Simulation summary

* tricopper germanide (Cu3Ge) (I4/mmm): r²SCAN net spin moment 0.00 μB per atom
* NaCuTiO3 (C2/m): HSE computed smallest direct band-gap energy Eg,dir 3.36 eV